First-principles data

MoCl5 adsorbed on a full inhibitor layer of (dimethylamino)trimethylsilane (bound by SiMe3(NMe2) + H* → SiC3H9* + C2H7N; 2.7 per nm²) on a-WO3 surface (4.1 OH nm⁻²) representing the native oxide of tungsten (supercell area of 1.46 nm²) was studied in transition-state theory on HSE06-D3(BJ)//r2SCAN+rVV10 (remark: not checked against measurements; one patch of a glass that a learned potential made; with estimated vibrations), where its log10 of the molecular desorption rate constant in s⁻¹ at 250 °C equals 11.8 and its log10 of the molecular desorption rate constant in s⁻¹ at 400 °C equals 12.9.
An O vacancy holding one H (charge 0; as H on metal; the missing O was bonded to 1 In, 2 Ga and 1 Zn; nearest metals Ga at 1.7 Å, In at 1.8 Å, Ga at 2.1 Å, Zn at 2.6 Å and Zn at 3.6 Å) in amorphous In-Ga-Zn oxide (In:Ga:Zn = 1:2:1) was studied in r2SCAN meta-GGA (remark: not checked against measurements; a learned potential made the glass; this form is never the stable one in HSE06), where its square root of the second central moment of the full EPR spectrum due to In, Ga and H hyperfine interactions equals 152.0 mT, its second-moment width √M2 of the full In, Ga and H ESR hyperfine envelope omitting the nucleus with the largest share of M2 equals 57.9 mT and its spin delocalization (participation ratio, fraction of the ~170-atom cell) equals 0.052.
RuO4 adsorbed on a full inhibitor layer of butyl(dimethylamino)dimethylsilane (bound by SiMe2(nBu)(NMe2) + H* → SiC6H15* + C2H7N; 0.7 per nm²) on methyl-terminated amorphous SiO2 with residual OH (2.8 Si-CH3 and 1.4 OH per nm²), a model of SiOCH (supercell area of 1.45 nm²) was studied in rev-vdW-DF2//r2SCAN+rVV10 (remark: not checked against measurements; one patch of a glass that a learned potential made; the slab may have a lower form), where its adsorption energy for molecular (undissociated) adsorption, negative if favorable equals -0.35 eV.
Within PBEsol with a finer k-mesh on r2SCAN+rVV10 geometries, a shorted capacitor of polar (Pca21) Hf0.5Zr0.5O2 (111) between Ru(0001) electrodes (6 cation planes thick, ordered alloy, hcp Ru strained to fit the film, abrupt single-domain model, polarization counted from cubic fluorite, with 1/2 O removed and 1/2 N added for each outermost cation at its top interface) (remark: not checked against measurements) is found to have a Eup − E_down per unit area of -0.26 J/m^2.
Within HSE06-D3(BJ)//r2SCAN+rVV10, the etch step (*Si)GeCl3 → *SiCl + GeCl2(g) (GeCl2 leaving; once the site has reacted with 2 Cl2; Ge in place of the reacting Si atom) on dimer-reconstructed Si(100)-(2×1) surface with each dimer atom capped by one Cl (cell area 1.18 nm²) (remark: not checked against measurements; includes the strain of a crowded layer) is found to have a reaction energy with the products still adsorbed of -0.73 eV.
HfO2:(Y,F) in the polar Pca2₁ phase, 6.25% cation-site Y and 3.12% anion-site F (zero stress, single Hf30Y2O62F2 SQS, lowest-energy unconstrained switching path found, 32 f.u. reversed) was studied in HSE06 on r2SCAN+rVV10 geometries (remark: not checked against measurements), where its polarization switching barrier equals 58.9 meV per formula unit.
the gas-phase ligand exchange HfF4 + SiH2Cl2 → HfClF3 + SiH2ClF was studied in PBE0-D3(BJ)//ωB97X-D3(BJ) (remark: not checked against measurements), where its enthalpy of activation at 298 K (singlet pathway, from separated reactants) equals 29.3 kJ mol⁻¹.
Within LAK on r2SCAN geometries, InP (space group F-43m) doped with 6.1×10²⁰ cm⁻³ Te occupying 3.12% of the P sublattice (ordered neutral dopants, r2SCAN+rVV10 lattice parameters of the pristine host, spin-orbit coupling neglected) (remark: not checked against measurements) is found to have a free-electron density normalized to the dopant density (n/N_dop) of 1.
Within r2SCAN+rVV10, the short-circuited MoSi2/o-Hf0.5Zr0.5O2/MoSi2 heterostructure (polar Pca2_1 phase, Si-terminated electrodes, all layers (001)-oriented) (8 cation planes thick, ordered alloy, tetragonal MoSi2 strained to fit the film, abrupt single-domain model, polarization counted from cubic fluorite, polarized from bottom to top, with one O vacancy in the outermost layer at the bottom interface, one per 53 Å², neutral cell, planes counted from the interface that the polarization points away from) (remark: not checked against measurements) is found to have a PDOS of cation plane 7 at the Fermi level of 0.0086 per eV per cation and a PDOS of cation plane 8 at the Fermi level of 0.11 per eV per cation.
A substitutional Li impurity in cubic diamond (carbon) (defect charge +1, 2S = 2, Li in a relaxed off-centre position, phonon-carrier scattering not included) was studied in HSE06 (partly with r2SCAN force constants) + T-matrix and Boltzmann transport (remark: the same calculation in r2SCAN missed its lab check on dopants that give free carriers; leaves out scattering by the defect's spin or reorientation; from a small supercell, whose images affect the defect strongly; rough, as a distortion around the defect is nearly unstable), where its 300 K lattice thermal conductivity at a defect density of 1E17 cm-3 equals 2600 W/(m·K), its lattice thermal conductivity (LTC) with 1 × 10^18 defects/cm^3 at T = 300 K equals 2450 W/(m·K), its phonon thermal conductivity at 300 K and a defect density of 1 × 10¹⁹ cm⁻³ equals 1710 W/(m·K), its lattice thermal conductivity at 300 K for a defect concentration of 1 × 10²⁰ cm⁻³ equals 714 W/(m·K) and its kL (300 K, defect conc. 1e21 cm⁻³) equals 251 W/(m·K).
the gas-phase reaction TiCl(NH2)3 → Ti(NH2)3 + Cl was studied in a collision-limit estimate on ωB97M(2)//PBE0-D3(BJ) (remark: not checked against measurements), where its log10 of an upper bound on the high-pressure rate constant in s⁻¹ at 200 °C equals -31.5, its log10 of an upper bound on the high-pressure rate constant in s⁻¹ at 300 °C equals -23.0 and its log10 of an upper bound on the high-pressure rate constant in s⁻¹ at 400 °C equals -17.1.
Within r2SCAN ΔSCF on r2SCAN+rVV10 geometries, an F atom (in F5W; bonded to W; F-W 1.84 Å) of the adsorbed product of the step O-H* + WF6 → O-WF5* + HF on hydroxylated monoclinic HfO2(-111), with 2.3 terminal OH and 2.3 bridging OH per nm² (coverage 0.76 per nm²) (remark: its lab check passed, but had no case like this; the product may have lower forms) is found to have a F 1s BE (vs. E_vac of the adsorbate-free surface, one-point calibration to experiment) of 690.23 eV.
Within HSE06 (relaxed in HSE06), O_i defect in amorphous In-Ga oxide, cation ratio In:Ga = 1:5 (where, in charge state 0, a peroxide bond joins an O lying 1.89 Å from Ga and 2.19 Å from In to an O lying 1.92 and 1.99 Å from two Ga atoms) (remark: a learned potential made the glass; not checked against measurements, and a related check on crystals missed; one site in one model; a lower form of another sort isn't counted) is found to have an acceptor level (0/-) below Ec of 1.03 eV, a double acceptor level (-/2-) below Ec of 1.96 eV, an acceptor level (0/-) above Ev of 2.13 eV and a double acceptor level (-/2-) above Ev of 1.21 eV.
A freestanding 1.75-nm-thick (110)-oriented thin film of rhodium (Fm-3m, cubic) (13-monolayer film, J ∥ [1-10], 300 K) was studied in r2SCAN meta-GGA (remark: not checked against measurements; magnetic here, unlike the bulk, perhaps spuriously; functionals differ widely on its moments), where its width-normalised Sharvin conductance GSh/W equals 34.2 G₀/nm, its specific ballistic conductance Gb/A equals 1.51 ×10¹⁵ S/m², its per-area ballistic conductance ratio (G/A)/(G/A)_bulk equals 0.654, its conductivity normalised by its bulk value at the same constant τ equals 0.512 and its ballistic conductance fraction max(G↑, G↓)/(G↑ + G↓) equals 50 %.
Within ωB97M-V//ωB97X-D3(BJ), the reaction MoO2ClBr⁺(g) → MoO2Cl(g) + Br⁺(g) (remark: not checked against measurements) is found to have a dissociation energy (T = 0 K) of 3.99 eV.
A Si atom (in C3H9Si; bonded to 3 C, and to O of the surface) of the adsorbed product of the step O-H* + SiMe3(NMe2) → O-SiMe3* + HNMe2 on Si0.5Ge0.5(100), with OH on each dimer's Si and H on its Ge, on alternate sides of the row (coverage 0.82 per nm²) was studied in r2SCAN+rVV10 (remark: one random arrangement of the alloy; the product may have lower forms), where its minimum bond distance r_min(Si–C) equals 1.85 Å, its longest Si–C bond length equals 1.87 Å, its Si–O bond length to the surface equals 1.65 Å and its Δz above the uppermost heavy atom of the adsorbate-free surface equals 1.2 Å.
A Ga atom (bonded to 4 O; 2.03 Å from the defect) at an O vacancy holding one H (charge +1; as H on metal; the missing O was bonded to 1 In and 2 Ga; nearest metals Ga at 1.5 Å, Ga at 2.0 Å, In at 2.5 Å, In at 3.2 Å and Ga at 3.6 Å) in a-InGaZnO4 (cooling rate 3 K/ps) was studied in r2SCAN meta-GGA (remark: not checked against measurements; a learned potential made the glass; includes a lasting rearrangement of the glass; without the cell's charged background, about 0.2 eV higher per unit of positive charge; with the core hole its sign may differ), where its initial-state contribution to the Ga 1s binding energy shift from the average over Ga atoms in the defect-free film equals 0.38 eV and its initial-state ΔBE(Ga 1s) vs. the same atom without the defect equals 0.35 eV.
Within PBEsol + Boltzmann transport, Pmmn Cu3Al(100) with a flat, clean surface (primitive surface cell, with the a axis shorter than b) (remark: the same calculation in r2SCAN missed its lab check on pure metals) is found to have a complement of the specularity parameter, 1 - p (0 for specular scattering) of 0.111, a one surface's contribution to (ρ − ρ0)d in a thick film, averaged over all current directions of 1.78 μΩ cm nm, a (ρ − ρ_bulk)·d per surface of a thick film, current parallel to [001] of 1.40 μΩ cm nm, a (ρ − ρ_bulk)·d per surface of a thick film, current parallel to [010] of 2.17 μΩ cm nm, a pre-relaxation diffuseness 1 - p of electron scattering (0 if perfectly specular) of 0.107 and a surface-scattering contribution to the resistivity–thickness product per surface, thick-film limit, for fully diffuse scattering (p = 0) of 16.14 μΩ cm nm.
Within ωB97M-V//ωB97X-D3(BJ), the gas-phase reaction HfCl4 + HCOOH → Hf(HCOO)Cl3 + HCl (remark: this method missed its lab check on activation energies) is found to have an enthalpy of activation at 298 K (singlet pathway, from separated reactants) of 2.6 kJ mol⁻¹.
wurtzite AlN with Sc on 8.33% of the cation sites ((0001) film at +3% biaxial strain, one quasi-random Al44Sc4N48 cell) was studied in r2SCAN+rVV10 (remark: this method missed its lab check), where its thickness-extensional coupling factor squared, k_t² equals 20.6 %.
Within r2SCAN+rVV10, the tetragonal (P42/nmc) phase of ZrO2 doped with Ba on 3.12% of cation sites, with 1.56% of the O sites vacant for charge compensation (in-plane lattice fixed to the polar phase's (001) plane at 0% biaxial strain, most stable orientation of this phase, one Zr31BaO63 special quasirandom structure) (remark: this method missed its lab check; linear only in small fields) is found to have an average clamped static dielectric constant of 54.3, a static permittivity normal to the film at fixed strain, with its fourfold axis in the film's plane of 66.5, a lowest principal low-frequency permittivity at constant strain, electronic plus ionic of 20.9, a second-largest principal static permittivity at constant strain of 66.4 and a highest principal component of the static clamped-strain permittivity of 75.7.
Within DD-RSH-CAM, a Na substitutional on Al in YAG (YAG) (16a site, CN = 6 (O), d_avg = 1.92 Å) (remark: a lower state may be missing; a charge may not be stable; the host's gap may be too wide) is found to have a double acceptor level (-/2-) above Ev of 2.55 eV and a double acceptor level (-/2-) below Ec of 5.54 eV.
Within DD-RSH-CAM, a Mn substitutional on Y in YAl3N4 (Cm, monoclinic) (atomically ordered alloy) is found to have a nearest-neighbour distance dNN of Mn (neighbour: N), charge -1 of 2.05 Å and a Mn displacement from the ideal lattice site, charge state -1 of 0.05 Å.
the elementary step CH3CHCH* + * → CH3CCH* + H* on CoSi2(111) with Si termination was studied in rev-vdW-DF2 (remark: not checked against measurements), where its surface reaction energy ΔE, each adsorbate in its own cell equals -0.08 eV.
AlCl on the Al-terminated (110) surface of Al3Ti was studied in r2SCAN+rVV10//rev-vdW-DF2 (remark: the same calculation in rev-vdW-DF2 missed its lab check), where its adsorption energy, with more negative values meaning stronger binding equals -2.51 eV and its formation energy relative to Al(s), HCl(g) and H2(g) equals -1.75 eV.
Within ωB97M-V/SMD//B3LYP-D4, the oxidative attack of Br2 on the Ga–P bond of the Ga(OH)2(H2O)–PH2 cluster model of GaP in water (3 additional explicit water molecules, 1 M etchant, stepwise oxidation) (remark: this method missed its lab check; rough, as its top isn't a saddle; the metal has fewer neighbors than in many solids, so may react far more easily than its film; the metal may hold too few waters; ωB97M-V's barriers on metals are below measured ones) is found to have a Gibbs free energy barrier at 25 °C (largest rise from the reactants or any preceding minimum) of 10.1 kJ mol⁻¹ and a log10 of the pseudo-first-order Eyring rate constant per bond in s⁻¹ at 25 °C and 1 mol/L etchant of 11.0.
NO* on Ir(111) was studied in optB88-vdW//rev-vdW-DF2 (remark: the same calculation in rev-vdW-DF2 missed its lab check), where its adsorption energy, with more negative values meaning stronger binding equals -2.15 eV and its formation energy taking NH3(g), H2O(g) and H2(g) as reference states equals 1.95 eV.
Within optB88-vdW//rev-vdW-DF2, the reaction CH3NHCH2* → CH3NHCH* + H* on Ru(0001) (remark: the same calculation in rev-vdW-DF2 missed its lab check) is found to have a transition-state energy relative to the adsorbed reactant of 0.38 eV.
Within ωB97M-V//ωB97X-D3(BJ), the gas-phase dissociative electron attachment e⁻ + GaHBr2 → GaBr2⁻ + H (remark: not checked against measurements) is found to have a thermochemical reaction threshold ΔE(0 K) of 0.00 eV.
Within r2SCAN+rVV10, a surface Mo atom (bonded to O, H and 10 Mo; 1.2 Å below the adsorbate-free surface's top heavy atom; one of 2 alike) beside the adsorbed product of the step H2 → H* + H* (H2 dissociates at a bond to H) on Mo(110) surface with a 1/2 ML (2×1) oxygen overlayer in threefold sites (at a coverage of 0.89/nm²) (remark: the product may have lower forms) is found to have a molybdenum–oxygen bond length of 2.04 Å, a molybdenum–hydrogen bond length of 2.07 Å, a d_min(Mo–Mo) of 2.61 Å and a max. Mo-Mo bond distance of 3.20 Å.
the gas-phase dissociative electron attachment e⁻ + GaHMe → GaH⁻ + CH3 was studied in PBE0-D3(BJ)//ωB97X-D3(BJ) (remark: not checked against measurements), where its thermochemical reaction threshold ΔE(0 K) equals 1.32 eV.
Within HSE06 hybrid DFT, Rh substituting for Mo in free-standing monolayer 2H-MoSe2 (remark: the spin is unsure; such sites, shapes and spins missed their lab check) is found to have a net magnetic moment from spin at q = +1 of 0.0 Bohr magnetons.